Simulation summary

PET-MAD, on structures that it relaxed and DFT didn't run on monoclinic CoGe, (31-1) surface plane (remark: on (31−1), next to Co) finished: barrier to splitting adsorbed H2 by a learned potential, which relaxed the structures = 0.13 eV, transition-state energy for splitting H2 by a learned potential, which relaxed the structures = -0.43 eV, energy of H2's fragments side by side by a learned potential, which relaxed the structures = -0.43 eV